Ta4CoAs (P4/mcc); r2SCAN; absorption of a small sphere in water (400 to 700 nm) 9.4 μm²/μm³; absorption of a small sphere in water (700 to 1350 nm) 3.5 μm²/μm³
NiPt2Ag (R-3m); r2SCAN; absorption of a small sphere in water (400 to 700 nm) 18 μm²/μm³; absorption of a small sphere in water (700 to 1350 nm) 3.5 μm²/μm³
Ba3CaCu (Pm-3m); r2SCAN; absorption of a small sphere in water (400 to 700 nm) 59 μm²/μm³; absorption of a small sphere in water (700 to 1350 nm) 5.9 μm²/μm³
LaZn2Sb2 (Cmcm); r2SCAN; absorption of a small sphere in water (400 to 700 nm) 11 μm²/μm³; absorption of a small sphere in water (700 to 1350 nm) 4.7 μm²/μm³